DFT results

alpha-alumina in R-3c, La-vacancy pair (La_Al–V_O), most stable configuration of each charge state by r²SCAN (remark: not checked against measurements) -> defect relaxation volume for q = 0 14.5 Å3, biaxial strain coefficient of the formation energy, (001) plane, tensile strain positive, charge state q = 0 -491 meV/%, strain derivative of the defect formation energy for uniaxial stress along [100] (tensile strain positive), charge state 0, minimum over defect orientations -178 meV/%, strain derivative of the defect formation energy for uniaxial stress along [100] (tensile strain positive), charge state 0, maximum over defect orientations -169 meV/%
4H-SiC in P63mc, As on Si's site next to P on Si's site, in its lowest form at each charge by HSE06 (remark: the pair may not be bound; not checked against measurements) -> ΔV_rel (q = +2, E_F = E_V) -0.6 Å3, relaxation volume at charge +2, Fermi level at the bottom of the conduction band 0.2 Å3, ∂E^f/∂ε_biax, (001) plane, tensile ε > 0, q = +2, E_F = VBM -52 meV/%, lowest slope of formation energy vs. tensile strain among defect orientations, uniaxial stress along [100], charge +2, Fermi level at the valence band maximum -21 meV/%, maximum strain derivative of the defect formation energy over orientations, uniaxial tension along [100], charge state +2, Fermi level at the VBM -18 meV/%
ferroelectric orthorhombic hafnium oxide, La-Ta pair (La_Hf–Ta_Hf), most stable configuration of each charge state by HSE06 (remark: not checked against measurements) -> ΔV_rel (q = -3, E_F = E_V) 17.8 Å3, relaxation volume at charge -3, Fermi level at the bottom of the conduction band 13.6 Å3
alpha-quartz silica, Ge-F pair (Ge_Si–F_i), most stable configuration of each charge state by DD-r2SCAN (remark: not checked against measurements) -> ΔV_rel (q = -1, E_F = E_V) 24.9 Å3, relaxation volume at charge -1, Fermi level at the bottom of the conduction band 4.2 Å3, ∂E^f/∂ε_biax, (001) plane, tensile ε > 0, q = -1, E_F = VBM -146 meV/%, lowest slope of formation energy vs. tensile strain among defect orientations, uniaxial stress along [100], charge -1, Fermi level at the valence band maximum -75 meV/%, maximum strain derivative of the defect formation energy over orientations, uniaxial tension along [100], charge state -1, Fermi level at the VBM -38 meV/%
gallium nitride (GaN), Mn-P pair (Mn_Ga–P_N), most stable configuration of each charge state by DD-r2SCAN (remark: not checked against measurements) -> ΔV_rel (q = +2, E_F = E_V) 12.7 Å3, relaxation volume at charge +2, Fermi level at the bottom of the conduction band 24.7 Å3, ∂E^f/∂ε_biax, (001) plane, tensile ε > 0, q = +2, E_F = VBM -329 meV/%, strain derivative of the defect formation energy under uniaxial tension along [100], charge state +2, Fermi level at the VBM -111 meV/%